formula; system; theory; ΔE_sub [eV]
alpha-Fe; substitutional Al impurity, substituted fraction x = 1/32; MACE-MPA-0 (machine-learned potential); -0.79